Simulation summary

Mg3IrPd2Ga3 (space group P-62m) was studied in DFT-r2SCAN, where its Ir 5d PDOS at E_F (states/eV/Ir atom) equals 0.53, its Pd 4d PDOS at E_F (states/eV/Pd atom) equals 0.12, its Ga 4s PDOS at E_F (states/eV/Ga atom) equals 0.065 and its Ga 4p PDOS at E_F (states/eV/Ga atom) equals 0.38.
Within DFT-r2SCAN, V12WSn3 (space group Pmmm) is found to have a tin 5p occupation number per atom of 3.2 and an occupied Sn 5p band centre relative to E_F of -3.41 eV.
Within r2SCAN+rVV10, zinc tungstate (space group C2/c) is found to have an average electron effective mass of 3.00 m_e.
Ca2AuGa4Al3 (space group P-4m2) was studied in DFT-r2SCAN, where its V_zz at the Ca nucleus equals 0.81 ×10²¹ V/m², its η of the EFG at Ca equals 0.11, its Ca quadrupolar coupling constant C_Q (absolute value) equals 0.798 MHz and its highest zero-field quadrupole resonance frequency of the Ca nuclei equals 0.171 MHz.